crystal & theory & remark & result \\
\hline
interface between crystalline Mo and a-Al$_{2}$O$_{3}$ & r²SCAN & a learned potential made the glass & Φ$_{m}$,vac (separated metal slab) 4.619 eV; unrelaxed interfacial separation energy per unit area 1.988 J/m2 \\
crystalline TaZrN2 on amorphous Al2O3 with 2 O/nm² between them & r²SCAN & a learned potential made the glass & Φ$_{m}$,vac (separated metal slab) 5.107 eV; unrelaxed interfacial separation energy per unit area 2.022 J/m2 \\
interface between largely disordered Pb$_{3}$Ti and a-Al$_{2}$O$_{3}$, with 2 O/nm² at the interface & r²SCAN & a learned potential made the glass & Φ$_{m}$,vac (separated metal slab) 4.197 eV; unrelaxed interfacial separation energy per unit area 1.226 J/m2 \\
interface between crystalline NbYC$_{2}$ and a-ZrO$_{2}$, with 7 O/nm² at the interface & r²SCAN & a learned potential made the glass & Φ$_{m}$,vac (separated metal slab) 4.051 eV \\
interface between Ti$_{3}$Ni and a-HfO$_{2}$ & r²SCAN & a learned potential made the glass & Φ$_{m}$,vac (separated metal slab) 3.533 eV; unrelaxed interfacial separation energy per unit area 3.800 J/m2 \\
BiNi on amorphous Al2O3 & r²SCAN & a learned potential made the glass & Φ$_{m}$,vac (separated metal slab) 4.063 eV; unrelaxed interfacial separation energy per unit area 0.130 J/m2 \\
interface between crystalline NbTaN$_{2}$ and a-HfO$_{2}$, with 2 O/nm² at the interface & r²SCAN & a learned potential made the glass & Φ$_{m}$,vac (separated metal slab) 5.047 eV; unrelaxed interfacial separation energy per unit area 3.906 J/m2 \\
interface between IrMo and a-HfSiO$_{4}$ & r²SCAN & a learned potential made the glass & Φ$_{m}$,vac (separated metal slab) 4.282 eV; unrelaxed interfacial separation energy per unit area 1.674 J/m2 \\
interface between crystalline Ti$_{3}$Ru and a-HfO$_{2}$, with 4.5 O/nm² at the interface & r²SCAN & a learned potential made the glass & Φ$_{m}$,vac (separated metal slab) 4.243 eV; unrelaxed interfacial separation energy per unit area 4.078 J/m2 \\
interface between Mn$_{3}$Nb and a-HfO$_{2}$ & r²SCAN & a learned potential made the glass & Φ$_{m}$,vac (separated metal slab) 3.899 eV; unrelaxed interfacial separation energy per unit area 3.137 J/m2 \\
interface between Tc$_{3}$Zr and a-HfSiO$_{4}$ & r²SCAN & a learned potential made the glass & Φ$_{m}$,vac (separated metal slab) 3.632 eV; unrelaxed interfacial separation energy per unit area 1.934 J/m2 \\
Al3Re on amorphous Al2O3 & r²SCAN & a learned potential made the glass & Φ$_{m}$,vac (separated metal slab) 4.081 eV; unrelaxed interfacial separation energy per unit area 1.826 J/m2 \\